Calculated properties

Compound; Case; Functional; Remark; Ga 1s binding energy shift in the initial-state approximation, relative to the Ga mean in the pristine film [eV]; Ga 1s binding energy shift in the initial-state approximation, relative to the same atom without the defect [eV]
a-Ga₂O₃; "Ga atom (bonded to 5 O; 3.81 Å from the defect) at interstitial H (charge -1; as H on metal; nearest metals Ga at 1.5 Å, Ga at 2.9 Å, Ga at 2.9 Å, Ga at 3.0 Å and Ga at 3.3 Å)"; r2SCAN; "not checked against measurements; a learned potential made the glass; usually not the lowest form at this charge; without the cell's charged background, about 0.2 eV higher per unit of positive charge; with the core hole its sign may differ"; -0.06; -0.08